Formula & Symmetry & Method & Result & lab value \\
\hline
K2NaSb & #216 & r2SCAN+rVV10 & density 2.86 g/cm³; energy above competing phases 24 meV/atom; cohesive energy 2.00 eV/atom & - \\
K2Li2Mg3H10 & #139 & r2SCAN meta-GGA & density 1.51 g/cm³; energy above competing phases 9 meV/atom; cohesive energy 2.32 eV/atom & - \\
FeAs3O6 & #161 & r2SCAN+U & density 4.29 g/cm³ & - \\
2H-AuAlO2 & #194 & DFT (PBE) & density 9.26 g/cm³; energy above competing phases 20 meV/atom; cohesive energy 5.04 eV/atom & - \\
KAu2Bi & Pmmn & r2SCAN meta-GGA & density 8.95 g/cm³; energy above competing phases 46 meV/atom; cohesive energy 2.76 eV/atom; states at Fermi level 0.08 per eV per atom & - \\
CrOF2 & #9 & r2SCAN+U+rVV10 & density 4.15 g/cm³; energy above competing phases 109 meV/atom & - \\
K2SnBr6 (potassium hexabromostannate(IV)) & #7 & DFT (PBEsol) & density 3.43 g/cm³ & K2SnBr6 (phase not stated): density = 3.783 g/cm³ \\
LaLuSeS2 & #36 & r2SCAN+rVV10 & density 6.24 g/cm³; energy above competing phases -10 meV/atom; cohesive energy 5.94 eV/atom & - \\
Cs4PdSn4 & #86 & r2SCAN meta-GGA & density 4.66 g/cm³; energy above competing phases 39 meV/atom; cohesive energy 2.60 eV/atom & - \\
CuFeF4 & #14 & r2SCAN+U & density 4.94 g/cm³; energy above competing phases 57 meV/atom & - \\
SrMo2O2(P2O7)2 & #14 & r2SCAN+U & density 3.72 g/cm³; energy above competing phases -3 meV/atom & - \\
MgFeCrO4 & #74 & r2SCAN+U & density 4.51 g/cm³ & - \\